compound	symmetry	system	method	remark	me* [mₑ]
Ge₂Sb₂SeTe₄	Cm	-	DFT (r2SCAN)	doubtful: the gap is so narrow that the bands may be inverted	0.09
cubic strontium tin oxide	Pm-3m	P = 5 GPa	DFT-PBEsol	-	0.22